First-principles data

MS1 run on Na2Li2IrO4 (space group C2/m) finished: largest atomic spin magnetic moment = 0.642 μ_B
LDA run on CuZnOS (space group P3m1), (11-20) surface, 5.0 Å film finished: workfunction = 5.94 eV
PBEsol run on BaVSn₂F₈ (space group P1̄), (010) facet, slab thickness = 5.5 Å finished: ionisation energy = 2.93 eV
HSE06 run on Cd₄MgHgZn₂Te₈ (space group Imm2) finished: formation energy from the elements = -0.60 eV atom⁻¹